Calculated properties

- SiO₂ (amorphous, surface OH: 4.1 nm⁻²), band of the Si-O stretch of OH bonded to Si (mixed with the Si-O stretch of O bonded to Hf and Si; motion of the slab's own bonds; 2 modes per cell) at the reacting site after the step O-H* + O-Hf(C5H5)(NMe2)2* → (O)2Hf(C5H5)(NMe2)* + HNMe2 (earlier: HfCp(NMe2)3 binds at O-H and loses NMe2 as HNMe2), supercell cross-section 1.5 nm²: r²SCAN+rVV10 (remark: such values missed their lab check in r2SCAN+rVV10; one small patch, and a learned potential made the glass; the product may have lower forms) harmonic wavenumber of the band's lowest mode 965 cm-1, harmonic wavenumber of the band's highest mode 987 cm-1
- Si(110), with one H on each top Si atom, band of the bend of SiH bonded to three Si (24 modes per cell), 1.3 nm² cell: r²SCAN+rVV10 harmonic wavenumber of the band's lowest mode 601 cm-1, harmonic wavenumber of the band's highest mode 667 cm-1, harmonic wavenumber (as seen by a field normal to the surface) 614 cm-1, harmonic wavenumber (as seen by a field parallel to the surface) 629 cm-1